{"compound": "Tb₃AlBr₃", "space_group": "Pm3̄m, #221", "method": "r2SCAN+rVV10", "elastic shear modulus [GPa]": 35, "tensile modulus [GPa]": 86}
{"compound": "Sc3MoO6", "space_group": "Ia-3", "method": "r2SCAN+U", "elastic shear modulus [GPa]": 78, "tensile modulus [GPa]": 205}
{"compound": "Gd₁₅CuO₂₄", "space_group": "R3̄, #148", "method": "r²SCAN", "elastic shear modulus [GPa]": 55, "tensile modulus [GPa]": 147}
{"compound": "NaGdGe₃₈Se₈S₃₂", "space_group": "P1, #1", "method": "r²SCAN", "elastic shear modulus [GPa]": 17, "tensile modulus [GPa]": 40}
{"compound": "WO₃ (tungsten trioxide)", "space_group": "R3c, #161", "method": "r2SCAN+U", "elastic shear modulus [GPa]": 21, "tensile modulus [GPa]": 56}
{"compound": "HgAl₄O₇", "space_group": "C2/c, #15", "method": "r²SCAN", "elastic shear modulus [GPa]": 37, "tensile modulus [GPa]": 101}
{"compound": "CoSc₉Ga₂Ta₃Nb₉O₄₈", "space_group": "P1, #1", "method": "r²SCAN", "elastic shear modulus [GPa]": 72, "tensile modulus [GPa]": 191}
{"compound": "TlTa₆W₂Si₈N₂₀", "space_group": "P6̄m2, #187", "method": "GGA-PBEsol", "elastic shear modulus [GPa]": 59, "tensile modulus [GPa]": 152}